Compound & Symmetry & Functional & Mean Bader basin volume (La) [Å³] & Mean Bader basin volume (Pd) [Å³] & Mean Bader basin volume (F) [Å³] \\
\hline
LaPdF6 & Fm-3m, No. 225 & DFT-r2SCAN & 19.6 & 12.2 & 17.0 \\